First-principles data

| Crystal | Symmetry | System | Method | Δz of surface La (positive away from the slab center) [Å] |
|---|---|---|---|---|
| La2Ni2In | Pbam | (100) surface, ending in La over Ni | r2SCAN meta-GGA | -0.16 |